DFT results

At the LDA level, Hg2ClI (I4mm) (+3% uniaxial strain along [110]) shows an energy relative to the unstrained cell of 3.001 meV/atom and a uniaxial stress, positive in tension of 1.036 GPa.

According to PBEsol, rhombohedral HfWCSi (R3m) has a calculated band gap of 0.0 eV.

According to PBEsol, trigonal Al$_{3}$NP$_{2}$ (P3m1) has an energy of formation of -0.6 eV per atom.

According to RPBE, BaSrTi2O6 (P4mm) (+2.4% uniaxial strain along [100]) has a volume of 13 Å³ per atom.

At the r²SCAN+SOC level, orthorhombic AuSi$_{4}$ (Ccce) (remark: doubtful: it includes the strain energy of another functional's geometry) shows an energy of formation of 0.4 eV per atom.

According to EAM (force field), CoAg2Cu2 (R3m) has a shear modulus (Hill average) of 36.85 GPa, a Young's modulus (Hill average) of 100.8 GPa, an elastic constant C11 of 189.2 GPa, an elastic constant C12 of 99.09 GPa, an elastic constant C13 of 89.00 GPa and an elastic constant C33 of 206.4 GPa.

According to LDA, wurtzite CdTe (P63mc) (started as Cmc21) (remark: doubtful: it includes the strain energy of another functional's geometry) has an energy relative to the wurtzite structure of 0.03 meV/atom.

At the PBE level, orthorhombic TiRuO$_{4}$ (Cmmm) (+3% isotropic strain within the (100) plane) shows a calculated band gap of 0.0 eV.

At the HSE06@PBE level, a sheet of ZrSnN2Cl2 (+2% biaxial strain in its plane) shows an ionization potential of 7.9 eV.

At the LDA level, GeSn5N8 (Pm) shows a mean distance from the Sn site to its 4 nearest neighbours of 2.024 Å.

According to LAK, monoclinic In$_{4}$PSb$_{3}$ (Cm) (remark: doubtful: it includes the strain energy of another functional's geometry) has an energy of formation of -0.3 eV per atom.

At the LDA level, trigonal PtSn$_{2}$ (P31m) (in the unit cell of PtBi$_{2}$) shows a density of states within about 0.4 eV of the Fermi level of 0.532 states/eV per atom.